First-principles data

At the HSE06 level, SnGeSb2Te5 (Cm) shows a calculated band gap of 0.00 eV.

At the SevenNet-l3i5 (machine-learned potential) level, Cs$_{3}$NbAl$_{2}$C$_{3}$ (P$\bar{6}$2m) (sheared by +2.25% between the [1$\bar{1}$00] and [11$\bar{2}$0] axes) shows an energy relative to the unstrained cell of 1.196 meV/atom and a shear stress of 0.759 GPa.

According to optB86b-vdW+U, Sb$_{2}$Sr$_{2}$CaFe$_{2}$O$_{8}$ (I4/mmm) (remark: doubtful: the average over energy may be far from the value at the Fermi level itself, and can even change the other way) has a density of states within about 0.4 eV of the Fermi level of 0.243 states/eV per atom and a spin polarisation near the Fermi level of -48.64 %.

At the PBE level, Cd$_{2}$MnZnTe$_{4}$ (Cm) (under uniaxial strain of +2% in the [100] direction) shows a magnetic moment of 0.62 μB per atom.